Computed values

ωB97X-D3(BJ) run on gaseous SiH2FCl, name: chlorofluorosilane finished: θ(H–Si–H) = 114 deg